Simulation summary

Q: What does PBE give for Al4As3P [Pm-3m]?
A: The near-Fermi-level density of states (DOS, window half-width ≈ 0.4 eV) is 0.364 states/eV per atom, the polycrystalline shear modulus in the Voigt-Reuss-Hill approximation is 34.92 GPa, the Hill-averaged Young's modulus is 92.21 GPa, the energy of mixing ΔE_mix (reference states: AlAs and AlP, both in space group Fm-3m) is 15.25 meV atom⁻¹, the Poisson's ratio νH in the Hill approximation is 0.320 and the longitudinal acoustic velocity (polycrystalline average) is 5.633 km/s.

Task: estimate the revPBE+SOC result for a neutral zirconium antisite on the niobium site in Nb3ZrB8 [P6/mmm] (24-atom cell).
Answer: near-Fermi-level density of states (DOS, window half-width ≈ 0.4 eV) 0.283 states/eV per atom